Crystal; System; Theory; Remark; out-of-plane IR intensity per cell [km/mol]
OH-terminated α-cristobalite SiO2(101) with 4.9 single Si-OH groups per nm²; band of the O-H stretch of OH bonded to La and Si (one mode per cell) at the reacting site before the step La-O-H* + HfCl4 → La-O-HfCl3* + HCl (earlier: LaCp3 binds at O-H and loses Cp as CpH, then H2O replaces the grafted group's Cp with OH, releasing CpH (twice)), cell covering 1.6 square nanometres; rev-vdW-DF2; "not checked against measurements; other bonds also changed, which the equation doesn't show"; 7.3
H-terminated Si(110) (apart from the reaction site); band of the antisymmetric Si-Cl stretch of Cl bonded to Si (one mode per cell) at the reacting site after the step SiHCl3(g) → SiHCl2* + Cl* (at two bonded surface atoms (bare Ge and bare Ge)), cell covering 1.3 square nanometres; r2SCAN+rVV10; "not checked against measurements; the product may have lower forms"; 0.2